First-principles data

freestanding (101)-oriented ZrO₂ thin film 8 cation layers thick, cut from the ferroelectric orthorhombic Pca2_1 phase, polar axis c, at +3% biaxial strain, bare by LDA on r2SCAN+rVV10 geometries (remark: not checked against measurements; it may have no barrier to the lower form; only metastable) -> vacuum level on the side the polarization points toward minus that on the opposite side -0.80 eV
freestanding (001)-oriented HfO₂ thin film 6 cation layers thick, cut from the ferroelectric orthorhombic Pca2_1 phase, polar axis c, with 1 H2O taken up on each face and 1 × (H⁺ taken off on the positive face and H⁺ added on the negative face) per 26 Å² cell by HSE06 on r2SCAN+rVV10 geometries (remark: not checked against measurements; sensitive to the arrangement of H) -> vacuum level on the side the polarization points toward minus that on the opposite side 1.29 eV